DFT results

With v2-sregTM, we obtain for the Mg2Pt4Pd2B (1 0 1) surface in I4/mmm (18.6 Å slab) a density of states within about 0.2 eV of the Fermi level of 0.491 states/eV per atom.

Calculations on the SnGe4S2Te3 (11-20) surface in R3m (4.1 Å slab) with SOGGA yield an ionization energy of 4.79 eV.

Calculations on Pd_Ni in nickel monosilicide in Pmmn (substitution level 1/16) with MS0 (remark: doubtful: it includes the strain energy of another functional's geometry) yield a substitution energy of 0.07 eV.

With HSE06 hybrid DFT, we obtain for a neutral Cr-on-W antisite in WCrB in Pnma (24-atom cell, from the pure elements) (remark: doubtful: it includes the strain energy of another functional's geometry) a defect formation energy of 1.60 eV.

Calculations on Hf2MoSi2 in P4/mbm with PET-MAD-S 1.6 (machine-learned potential) yield a shear modulus (Hill average) of 121.6 GPa, a Young's modulus (Hill average) of 291.6 GPa, an elastic constant C11 of 336.3 GPa, an elastic constant C12 of 91.53 GPa, an elastic constant C13 of 81.95 GPa and an elastic constant C33 of 275.6 GPa.

Calculations on neutral Vac_Ga (next to 1 Ga, 2 S and 1 Se) in In2Ga2SSe3 in Pm (supercell size: 32 atoms, reference: pure elements) with rVV10 (remark: doubtful) yield a defect formation energy of 2.45 eV.

Calculations on neutral Mg_Pd in MgZrPdCu in F-43m (calculated in a cell of 32 atoms) with DFT (PBEsol) yield a density of states within about 0.4 eV of the Fermi level of 0.628 states/eV per atom.

With r2SCAN+rVV10+SOC, we obtain for the TaZn8 (1 0 0) surface in I4/mmm (8.2 Å slab) a density of states within about 0.2 eV of the Fermi level of 0.427 states/eV per atom.

With SCAN+rVV10, we obtain for Ga_Sb (6-fold site) in Sb4Te3 in R-3m (substitution level 1/16) (remark: doubtful: it includes the strain energy of another functional's geometry) a substitution energy of -0.20 eV.

Calculations on neutral Vac_Ge (3-fold site) in a sheet of Ge2O3 (in the germanium-rich limit, using a cell of 30 atoms) with optB88-vdW yield a defect formation energy of 3.50 eV.

Calculations on Se_S (site 3 of 3) in Ag2GaS3 in Cc (substitution level 1/24) with PBEsol+D3(BJ) yield a density of states within about 0.4 eV of the Fermi level of 0.519 states/eV per atom.

With SCAN+rVV10, we obtain for Mn_Ge in Hf2Ge in I4/mcm (substitution level 1/8) (remark: doubtful: it includes the strain energy of another functional's geometry) a substitution energy of 2.76 eV.

Calculations on Pd_Pt in Pt2B in P6_3/mmc (substitution level 1/16) with HSE06 hybrid DFT yield a density of states within about 0.4 eV of the Fermi level of 0.390 states/eV per atom.

Calculations on Cd_Cu (next to 1 Co, 1 Cu and 6 Sn) in CoAu2Cu3Sn6 in P3m1 (substitution level 1/9) with HSE06 hybrid DFT yield a density of states within about 0.4 eV of the Fermi level of 0.352 states/eV per atom.

Calculations on neutral O_i in Ti3CS in Cmcm (calculated in a cell of 30 atoms) with DFT (PBEsol) yield a density of states within about 0.4 eV of the Fermi level of 0.454 states/eV per atom.

With TASK, we obtain for Se_Br in matlockite-type BaFBr (substitution level 1/8) a net spin moment of the cell of 1 μB and a largest spin moment on one atom of 0.389 μB.

With PET-MAD-S 1.6 (machine-learned potential), we obtain for Ag5Cu4 in Fmmm an energy of formation of 0.05 eV/atom.

Calculations on a neutral Mg-on-Ru antisite in Mg3Ru3Ga2B in P-62m (27-atom cell, from the pure elements) with rMS-RPBEl (remark: doubtful: it includes the strain energy of another functional's geometry) yield a defect formation energy of 0.79 eV.

With r2SCAN meta-GGA, we obtain for the CuInSn (1 0 0) surface in P4/nmm (9.0 Å slab) a mean distance to the nearest neighbour of 2.686 Å, a distance between the film's outermost nuclei of 6.862 Å and a shortest distance between two atoms of 2.589 Å.

With DD-PBE0, we obtain for Pb_Sn in Cs2ZnSnTe4 in I-42m (substitution level 1/4) a computed widest gap near the Fermi level of 1.467 eV and a computed gap between filled and empty levels of 1.467 eV.

With DFT (PBEsol), we obtain for Zn4Sn2SiGeN8 in Pm a hole mass (harmonic mean over directions) of 0.434 m_e, a median energy of the optical transitions of 6.525 eV and an energy of mixing from Zn2SnGeN4 and Zn2SnSiN4 in the Pmn21 structure of 2.328 meV/atom.

Calculations on the Sn5GeSe6 (0 1 0) surface in C2/m (18.7 Å slab) with HSE06 hybrid DFT yield a computed smallest direct gap of 0.157 eV.

With DFT (PBEsol), we obtain for the Hf2ZrSiC4 (11-20) surface in P3m1 (5.2 Å slab) an electron affinity of 3.16 eV.

With r2SCAN meta-GGA, we obtain for Bi_Sb in Sb2VO5 in P-1 (substitution level 1/8) a computed gap between filled and empty levels of 1.547 eV.